DFT results

transition-state theory with Eckart tunneling on r2SCAN-D4//ωB97X-D3(BJ) gives the gas-phase ligand-exchange reaction Si(CH$_{2}$CH$_{3}$)(CH$_{3}$)$_{3}$ + Zn(C$_{2}$H$_{5}$)$_{2}$ → Si(CH$_{2}$CH$_{3}$)$_{2}$(CH$_{3}$)$_{2}$ + Zn(C$_{2}$H$_{5}$)(CH$_{3}$) (remark: not checked against measurements) a log10 of the rate constant in cm³ molecule⁻¹ s⁻¹ (100 °C, high-pressure limit) of -44.4, a log10 of the rate constant in cm³ molecule⁻¹ s⁻¹ (200 °C, high-pressure limit) of -38.6, a log10 of the rate constant in cm³ molecule⁻¹ s⁻¹ (300 °C, high-pressure limit) of -34.7 and a log10 of the rate constant in cm³ molecule⁻¹ s⁻¹ (400 °C, high-pressure limit) of -32.0.

PBEsol ΔSCF on r2SCAN geometries predicts that a complex of a selenium substitutional on arsenic and a nitrogen substitutional on arsenic in gallium monoarsenide (charge +1, atom: Se with 4 Ga at 2.54 to 2.65 Å, part of the defect) (remark: such values missed their lab check, which had only other elements; one k-point can split like atoms by about 0.3 eV) has a core-level Se 3d binding-energy shift (relative to Se on As's site at charge +1) of -0.08 eV.

ωB97M-V//r2SCAN+rVV10 predicts that the reaction CH3* + H* → CH4(g) (recombinative desorption) at two bonded surface atoms (Ga-CH3 and N-H) on otherwise adsorbate-free Al$_{0.5}$Ga$_{0.5}$N(10$\bar{1}$0) surface (1.27 nm² slab cell) (remark: r2SCAN+rVV10 missed its lab check on barriers; one random arrangement of the alloy) has an activation barrier of 2.57 eV and a reverse barrier (from the adsorbed products) of 1.15 eV.

r2SCAN+rVV10 gives Co on Pd's site in free-standing monolayer PdS2 (pentagonal) (remark: a lower bound, as the guest's own compounds aren't counted; not checked against measurements) a formation energy when neutral (S-rich, with Co from hcp Co) of -0.33 eV and a formation energy when neutral (Pd-rich, with Co from hcp Co) of 0.32 eV.

ωB97M-V//ωB97X-D3(BJ) predicts that the gas-phase ligand-exchange reaction SiHCl$_{3}$ + In(CH$_{3}$)$_{3}$ → SiHCl$_{2}$CH$_{3}$ + In(CH$_{3}$)$_{2}$Cl (remark: not checked against measurements) has a reaction enthalpy at 298 K of -82.7 kJ/mol, a Gibbs energy of reaction at 100 °C and 1 bar of -82.4 kJ/mol, a Gibbs energy of reaction at 200 °C and 1 bar of -82.6 kJ/mol, a Gibbs energy of reaction at 300 °C and 1 bar of -82.9 kJ/mol and a Gibbs energy of reaction at 400 °C and 1 bar of -83.1 kJ/mol.

DFT-r2SCAN predicts that a complex of a zinc substitutional on indium and a nitrogen substitutional on oxygen in bixbyite diindium trioxide (charge +4, C1 symmetry, atom: the defect's N, with 2 O and 1 Zn as neighbours) (remark: the defect has a further local mode, which wasn't calculated) has a single-atom (Einstein) wavenumber (stiffest axis, with all other atoms held) of 1057 cm-1, a single-atom (Einstein) wavenumber (middle axis, with all other atoms held) of 1041 cm-1 and a single-atom (Einstein) wavenumber (softest axis, with all other atoms held) of 216 cm-1.

r2SCAN on HSE06 geometries predicts that a complex of an oxygen self-interstitial and a hafnium substitutional on lanthanum in hexagonal lanthanum sesquioxide (#164) (charge +2, spin 1/2, about C1 symmetry, nucleus: La with 8 O at 2.34 to 3.14 Å, 4.88 Å from the atom with the most spin) (remark: the isotropic part lacks core polarization) has an isotropic ¹³⁹La hyperfine coupling a of 11.0 MHz and an axial ¹³⁹La hyperfine coupling b (A∥ = a + 2b) of 6.00 MHz.

DFT-r2SCAN gives Cd-doped InSb (F-43m, 4.5×10²⁰ cm⁻³, 3.12% of In sites substituted) (regular array of uncharged dopant atoms, r2SCAN+rVV10-optimized cell of the undoped host, spin-orbit effects omitted) (remark: not checked against measurements) a Fermi level below the valence band edge (undoped host with as many holes in rigid bands) of 0.200 eV and a density of states at the Fermi level (undoped host with as many holes in rigid bands) of 3.6e+21 per eV per cm³.

DFT-r2SCAN gives one impact of a neutral 50 eV Ar atom on p(2×2) buckled-dimer model of the bare Si$_{0.5}$Ge$_{0.5}$(100) surface (incident at 55° from the normal, on a line that passes 0.66 Å from Si 3.0 Å below the top and 1.91 Å from Si 1.8 Å below the top, slab at 0 K, at the moment of the greatest force on the projectile) (remark: not checked against measurements; one trajectory, not a mean) a potential energy (relative to the slab at rest and the projectile far away) of 17.23 eV.

r2SCAN+rVV10 predicts that brookite TiO$_{2}$(111) (Pbca, free-standing slab, 4 cation layers) (planes indexed using lattice constants 9.2, 5.4, 5.1 Å, after adsorption of 4 HF on each face of the 74 Å² cell) (remark: not checked against measurements) has a mean bond length in cation layer 1 (counted from the surface, mean of both faces) of 1.917 Å and a mean bond length in cation layer 2 (counted from the surface, mean of both faces) of 1.943 Å.

rev-vdW-DF2 predicts that the reaction Hf(cyclo[CCHCHCHCH])Cp(NH)* → Hf(cyclo[CCHCHCHCH])(Cp)* + NH* on Hf/N-terminated HfN(100) (remark: this method puts whole depositions too far uphill) has a reaction energy (each species adsorbed separately) of 1.93 eV.

DFT-PBEsol gives wurtzite ZnO with 4.17% of the anions replaced by S (stress-free Zn$_{48}$O$_{46}$S$_{2}$ supercell, coherent polarization reversal via the layered hexagonal structure) (remark: not checked against measurements) a switching barrier of 140.4 meV per formula unit, an energy of the reversed state relative to the start, with the dopants left in place of 0.0 meV per formula unit and a spontaneous polarization (half the charge switched along c) of 84.5 μC/cm².

r2SCAN+rVV10 gives polar orthorhombic (Pca21) ZrO2 with Zn on 3.12% of the cation sites and compensating vacancies on 1.56% of the O sites ((111) film at -2% biaxial strain, one quasi-random Zr31ZnO63 cell) a mean polar displacement of the anions from their fluorite sites of 0.287 Å.

r2SCAN with semicore states gives an O atom (bonded to 1 In and 2 Ga at 1.80 to 2.09 Å) in a-In-Ga-O (cation ratio In:Ga = 3:1) (pristine, quenched model 7) (remark: such values missed their lab check; a learned potential made the glass) a quadrupole coupling C_Q of ¹⁷O of 3.89 MHz.

DFT-r2SCAN predicts that an O atom (bonded to 3 Ga; 2.64 Å from the defect) (the higher in coupling of 2 such) at an O vacancy with one H 4.0 Å away (charge +1; as H on metal; the missing O was bonded to 3 Ga; the metals nearest to the vacant site are Ga at 1.7 Å, Ga at 2.1 Å, Ga at 2.4 Å, Ga at 3.0 Å and Ga at 3.4 Å) in a-Ga-Zn-O (cation ratio Ga:Zn = 5:1) (remark: such values missed their lab check; a learned potential made the glass; includes a lasting rearrangement of the glass) has a quadrupole coupling C_Q of ¹⁷O of 5.11 MHz and a field-gradient asymmetry η of 0.18.

DFT-r2SCAN predicts that an O atom (bonded to 3 In and 1 Ga; 3.92 Å from the defect) at interstitial H (charge -1; as H on metal; nearest metals In at 2.0 Å, In at 2.0 Å, Ga at 3.0 Å, Ga at 3.2 Å and In at 3.5 Å) in a-In-Ga-O (cation ratio In:Ga = 2:1) (remark: not checked against measurements; a learned potential made the glass; usually not the lowest form at this charge; includes a lasting rearrangement of the glass; without the cell's charged background, about 0.2 eV higher per unit of positive charge; with the core hole its sign may differ) has an initial-state O 1s binding-energy shift (relative to its element's mean in the defect-free film) of -0.58 eV and an initial-state O 1s binding-energy shift (relative to the same atom without the defect) of -0.01 eV.

ωB97M-V//r2SCAN+rVV10 predicts that the reaction Ga(acac)2* + F* → Ga vacancy + GaF(acac)2(g) at a top Ga atom (originally bonded to 6 F) on GaF$_{3}$(01$\bar{1}$2) surface at a six-coordinate site (lateral cell area of 2.01 nm²) (remark: not checked against measurements; a state may be metastable) has a desorption energy of the etch product of 5.10 eV.

rev-vdW-DF2 predicts that AlH(acac) adsorbed on Al/Cu-terminated θ-CuAl2(101) (acac: acetylacetonate) has a shortest bond from adsorbate Al to surface Cu of 2.41 Å, a shortest bond from adsorbate Al to surface Al of 2.96 Å, a shortest bond from adsorbate O to surface Al of 1.92 Å, a shortest bond from adsorbate C to surface Al of 2.11 Å, a longest C-C bond length within the adsorbate of 1.52 Å and a longest Al-O bond length within the adsorbate of 1.86 Å.

r2SCAN molecular dynamics predicts that the recoil ejection of O from the surface of uncovered Cu$_{2}$O(111) substrate (single trajectory, O bonded to 4 Cu atoms of the slab and 1.14 Å lower than the highest atom, given 7.456 eV of kinetic energy along the outward normal, 1.24 nm² supercell, T = 0 K) has a gain in potential energy (at 65.62 fs) of 5.80 eV and a gain in potential energy (at 86.62 fs) of 6.10 eV.

DFT-HSE06 predicts that Al-doped m-Hf$_{0.25}$Zr$_{0.75}$O$_{2}$ (P21/c), 12.5 cat% Al, with 3.12% compensating O vacancies (zero pressure, one Zr$_{21}$Hf$_{7}$Al$_{4}$O$_{62}$ SQS) (remark: not checked against measurements) has a mean optical permittivity of 4.29.

optB88-vdW//rev-vdW-DF2 gives the reaction Al(CH3)(Cp)* → Al(Cp)* + CH3* on Al/Ru-terminated RuAl(110) (remark: the same calculation in rev-vdW-DF2 missed its lab check; an adsorbate's ring lies on the surface, and has nearly left its metal) an activation barrier from the adsorbed reactant of 0.54 eV.

PBEsol on HSE06 geometries predicts that a calcium substitutional on aluminum in alpha-aluminum(III) oxide (charge +1, spin 1, about C1 symmetry, nucleus: Al with 6 O at 1.80 to 2.05 Å, 2.0 Å from the atom with the most spin, mean of 2 alike) (remark: the isotropic part lacks core polarization) has an isotropic ²⁷Al hyperfine coupling a of -6.13 MHz and an axial ²⁷Al hyperfine coupling b (A∥ = a + 2b) of -0.32 MHz.

DFT-HSE06 predicts that Cl on C's site next to Ti on Si's site in 4H-SiC (P63mc) (4H polytype, charge -1, spin 1, on the quasi-cubic site of C and the quasi-cubic site of Si, about Cs symmetry, nucleus: C with 3 Si at 1.81 to 1.82 Å and 1 Ti at 2.05 Å, 2.05 Å from the atom with the most spin, mean of 3 alike) has an isotropic ¹³C hyperfine coupling a of -6.47 MHz, an axial ¹³C hyperfine coupling b (A∥ = a + 2b) of 1.33 MHz, a net spin on the atom (in its Voronoi cell) of 0.037 electrons, a net s spin on the atom (in its PAW sphere) of -0.002 electrons and a net p spin on the atom (in its PAW sphere) of -0.001 electrons.

DFT-r2SCAN gives a complex of a missing oxygen atom and a lanthanum substitutional on hafnium in ordered Hf$_{0.5}$Zr$_{0.5}$O$_{2}$ (#7) (polar o-phase, (001) planes stacked Hf/Zr/Hf/Zr, q = -3, O site with 2 × d(Hf–O) of 2.04–2.13 Å and 1 × d(Zr–O) of 2.17 Å) (remark: the vacancy's electrons may be shared out unevenly) a Bader charge of O (one atom 3.5 Å from the defect's centre) of -1.38 e and a Bader charge of O (one atom 3.6 Å from the defect's centre) of -1.34 e.